We ran rev-vdW-DF2 on the $\mathrm{Ge_{Sn}}$ defect in Hf$_{4}$NiSn (space group P4/mcc, tetragonal) (1 in every 4 substituted) (remark: doubtful: it includes the strain energy of another functional's geometry) and found that its substitution energy is -1.01 eV.
We ran SevenNet-l3i5 (machine-learned potential) on a neutral Cs vacancy in CsAgZrF6 (space group P312) (54-atom cell, from the pure elements) and found that its formation energy is 4.39 eV.
We ran DFT (PBEsol) on the $\mathrm{Sn_{Fe}}$ defect in tavorite FeSO$_{4}$F (space group C2/c, monoclinic) (1 in every 4 substituted) (remark: not the ground state) and found that its net spin moment of the cell is 14 μB and its largest spin moment on one atom is 3.858 μB.
When YLuCl$_{6}$ (space group Fm$\bar{3}$m, cubic) is calculated with DFT (r2SCAN), the density is 2.798 g/cm³, the mean distance to the nearest neighbour is 2.587 Å, the lattice constant a is 10.42 Å and the mean distance from Cl to its 2 nearest neighbours is 2.605 Å.
We ran DFT (r2SCAN) on the $\mathrm{Zn_{As}}$ defect (next to 4 Y and 2 Zr) in Y$_{3}$ZrAs$_{4}$ (space group Cmmm, orthorhombic) (1 in every 16 substituted) (remark: doubtful: the average over energy may be far from the value at the Fermi level itself, and can even change the other way) and found that its density of states within about 0.4 eV of the Fermi level is 0.260 states/eV per atom.
When the (10-10) surface of Ba4SiGe (space group R-3m) (9.6 Å film) is calculated with DFT (PBEsol), the calculated band gap is 0.00 eV.
We ran DFT (PBEsol) on Ge$_{4}$Sn$_{5}$SiC$_{6}$ (space group Cm, monoclinic) and found that its volume is 16.8 Å³ per atom.
We ran hybrid DFT (HSE06) on the neutral $\mathrm{Ge_{In}}$ defect (5-fold site) in In$_{3}$GeO$_{6}$ (space group Cmc2$_{1}$, orthorhombic) (40-atom simulation cell) and found that its density of states within about 0.4 eV of the Fermi level is 0.072 states/eV per atom.
When the $\mathrm{Ag_{Ir}}$ defect (6-fold site) in La$_{3}$Ir$_{7}$Pd$_{2}$ (space group C2/m, monoclinic) (1 in every 21 substituted) is calculated with DFT (r2SCAN), the substitution energy is 0.76 eV.
When the (100) surface of MgZr3N4 (space group I4/mmm) (6.8 Å film) is calculated with MACE-MPA-0 (machine-learned potential), the surface energy is 1.39 J/m².
We ran SOGGA on the (100) facet of Mn<sub>2</sub>YPN (space group Cmcm) (7.1 Å slab) (remark: doubtful: it includes the strain energy of another functional's geometry) and found that its surface energy is 2.31 J/m².
We ran hybrid DFT (HSE06) on the (110) surface plane of MnAu$_{2}$Ga (space group Fm$\bar{3}$m, cubic) (film thickness 4.5 Å) and found that its calculated band gap is 0.00 eV.
When Fe$_{2}$Co$_{5}$RuGa$_{8}$ (space group I4/mmm, tetragonal) is calculated with MACE-MPA-0 (machine-learned potential), the volume is 12.3 Å³ per atom.
We ran DFT (PBEsol) on orthorhombic perovskite SrNbO$_{3}$ and found that its formation energy is -2.93 eV per atom.
When Cu4Zr2Te5S (space group Cm) is calculated with DFT (PBEsol), the volume is 23.3 Å³ per atom.
We ran r²SCAN+rVV10 on the (100) surface of D023 MgAg3 (space group I4/mmm) (4.1 Å film) (remark: doubtful) and found that its density of states within about 0.2 eV of the Fermi level is 0.442 states/eV per atom.